Simulation summary

Crystal & Symmetry & Case & Functional & Remark & Result \\
\hline
In3N2As & P3m1, trigonal & C replacing N (C_N) (site 1 of 2), 1-in-8 replacement & HSEsol & - & average DOS within approximately ±0.4 eV of the Fermi level 0.087 states/eV per atom \\
ordered Hg0.75Zn0.25Te(100) slab & I-42m, tetragonal & film 12.8 angstroms in thickness & r2SCAN & - & electron affinity χ 4.11 eV \\
PbGe3Sn8S8Te2Se2 & Cm, monoclinic & - & HSE06 & doubtful: it includes the strain energy of another functional's geometry & E_mix (ref. Pb2Sn4S4TeSe and Ge2Sn4S4TeSe, both Cm) 0.869 meV atom⁻¹ \\
Na2GeHfSe4 & P2/m, monoclinic & - & r2SCAN & - & a-axis lattice constant 6.952 Å; cell length b 3.941 Å; c lattice constant 7.153 Å \\
ordered Cs0.2Rb0.8I & R-3m, rhombohedral & - & HSE06 & - & calculated minimum vertical band gap 4.792 eV \\
ordered Sb2S1.5Te1.5 & P2/m, monoclinic & two-dimensional crystal, 3 ML & LDA & doubtful: the cells may differ in a second way, such as a distortion that only some of them made, so their differences needn't come from the stated change & electron affinity χ 5.03 eV \\
ordered Zr0.25Ti0.75Zn2 & P3m1, trigonal & Cu replacing Zn (Cu_Zn) (site 1 of 4), 1-in-24 replacement & r2SCAN & - & average DOS within approximately ±0.4 eV of the Fermi level 0.450 states/eV per atom; spin polarization near EF -5.02 %; M_tot per cell 16.63 μ_B; maximum spin magnetic moment on a single atom 1.447 μ_B \\
NiAl2O4 & Fd-3m & As substituting for Al, 6.25% As & PBEsol & - & average DOS within approximately ±0.4 eV of the Fermi level 0.420 states/eV per atom; spin polarization near EF -94.20 %; M_tot per cell 16 μ_B; maximum spin magnetic moment on a single atom 1.539 μ_B \\
Ti2Ru & Cmcm, orthorhombic & - & PET-OMAD-S (machine-learned potential) & - & mean atomic volume 14.8 Å³ per atom \\
RbK2PtO4(100) slab & I-4m2, tetragonal & film 15.8 angstroms in thickness & BEEF-vdW & - & work function Φ 4.79 eV \\
Au3Cu(11-20) slab & R-3m, rhombohedral & film 5.7 angstroms in thickness & r2SCAN & - & work function Φ 4.81 eV \\
NiAuIn4 & P4/mmm, tetragonal & neutral interstitial H atom (H_i), 24-site supercell, all Δμ = 0 relative to the elemental phases & SevenNet-0 (machine-learned potential) & - & E_form 0.29 eV \\
HfRhCoGa & F-43m & - & PET-OMat-S (machine-learned potential) & - & mean atomic volume 14.8 Å³ per atom \\
BaMo2F8 & Immm, orthorhombic & - & r2SCAN & not the ground state & ΔHf -3.00 eV/atom \\
Ca2PtSi & R3m, rhombohedral & neutral Si antisite on the Pt site (Si_Pt), 28-site supercell, all Δμ = 0 relative to the elemental phases & mBEEF & doubtful: it includes the strain energy of another functional's geometry & E_form 1.58 eV \\
Sn2Cr3Se8 & C2/m, monoclinic & neutral Cr monovacancy (V_Cr) (site 1 of 2), 26-atom supercell & LDA & - & average DOS within approximately ±0.4 eV of the Fermi level 0.571 states/eV per atom; spin polarization near EF 50.13 %; M_tot per cell 13.1 μ_B; maximum spin magnetic moment on a single atom 2.899 μ_B \\